Calculated properties

* Mg2Mo4NiRh5 intermetallic (I4/mmm), under biaxial strain of +1% in the (001) plane: DFT (r2SCAN) computed E_gap 0.00 eV